formula; case; functional; remark; binding energy E_b of the gallium 2p3/2 level with respect to the vacuum level of the surface without adsorbates (calibrated to one measured line) [eV]
GaN(10-10), with one F on each top Ga and one H on each top N; "surface Ga atom (bonded to 3 N, and to O of the adsorbate; 1.6 Å below the adsorbate-free surface's top heavy atom) beside reacted MoO2Cl2 (turned into Cl2FMoO2 (with F from the slab, on F and Ga)), coverage 1.01 per nm²"; PBEsol ΔSCF on r2SCAN+rVV10 geometries; "its lab check passed, but had no case like this; its calibration, in a metal, may not carry over; other products may be lower"; 1123.59